{"formula": "HfCl4/Si(111):H, with each top-layer Si bonded to a single H", "case": "adsorbed as the whole molecule, 0.87 per square nanometre", "xc": "r2SCAN+rVV10", "remark": "not checked against measurements", "adsorption energy (negative if bound) [eV]": -0.35}
{"formula": "Si2H6 adsorbed on Mo(110) precovered with 3.6 Br per nm²", "case": "1.12 nm² cell", "xc": "rev-vdW-DF2", "remark": "this method missed its lab check on clean surfaces; it may split as it lands", "adsorption energy (negative if bound) [eV]": -1.97}
{"formula": "imidazole adsorbed on bare Ru(0001)", "case": "adsorbed as the whole molecule, 0.99 per square nanometre", "xc": "rev-vdW-DF2", "remark": "the same calculation in r2SCAN+rVV10 missed its lab check", "adsorption energy (negative if bound) [eV]": -1.75}
{"formula": "NF3 adsorbed on the α-cristobalite SiO2 (101) surface with 2.4 OSiMe3 nm⁻² and 2.4 OH nm⁻²", "case": "adsorbed as the whole molecule, 0.61 per square nanometre", "xc": "HSE06-D3//r2SCAN+rVV10", "remark": "not checked against measurements; one of several forms of this termination; at best metastable, as a reacted form is lower in r2SCAN+rVV10", "adsorption energy (negative if bound) [eV]": -0.13}
{"formula": "ClF adsorbed on hydroxylated α-Al2O3(0001), with 15.3 bridging OH per nm²", "case": "coverage 0.73 per nm², intact", "xc": "ωB97M-V//r2SCAN+rVV10", "remark": "not checked against measurements", "adsorption energy (negative if bound) [eV]": -0.67}
{"formula": "AlCl3 on an otherwise clean Ir(111) surface", "case": "adsorbed as the whole molecule, 0.98 per square nanometre", "xc": "vdW-DF2", "remark": "the same calculation in r2SCAN+rVV10 missed its lab check; counts from the monomer, though the vapour can be largely dimers", "adsorption energy (negative if bound) [eV]": -1.20}
{"formula": "SiCl4 on TiN(111) covered by a full layer of F at the positions the next N atoms would take", "case": "adsorbed as the whole molecule, 1.08 per square nanometre", "xc": "r2SCAN+rVV10", "remark": "not checked against measurements; an idealized termination", "adsorption energy (negative if bound) [eV]": -0.39}
{"formula": "thiophene adsorbed on bare Rh(111)", "case": "adsorbed as the whole molecule, 1.01 per square nanometre", "xc": "rev-vdW-DF2", "remark": "the same calculation in r2SCAN+rVV10 missed its lab check; at best metastable, as a reacted form is lower in r2SCAN+rVV10", "adsorption energy (negative if bound) [eV]": -2.64}